{"compound": "one N atom on free-standing monolayer h-BN with a four-atom hole (one N and its three neighbours) whose 6 rim atoms are replaced by O", "system": "at the landing position", "method": "r2SCAN+rVV10", "distance from the sheet's mid-plane [Å]": 1.98, "Bader charge of N [e]": -0.01, "magnetic moment in the PAW sphere of N [μB]": 2.07, "shortest distance from the guest N to the sheet's O [Å]": 3.18, "shortest distance from the guest N to the sheet's B [Å]": 3.46, "largest displacement of an atom of the sheet [Å]": 0.05}
{"compound": "one Cd atom on suspended single-layer 1T-PtSe₂ with a closest-spaced pair of V_Se, one per face", "system": "at the top of the penetration barrier", "method": "r2SCAN+rVV10", "distance from the sheet's mid-plane [Å]": 0.00, "Bader charge of Cd [e]": 0.67, "Hirshfeld moment of Cd [μB]": 0.00, "net spin moment [μB]": 0.0, "shortest Cd-Pt distance [Å]": 2.49, "deformation energy of the sheet [eV]": 2.06}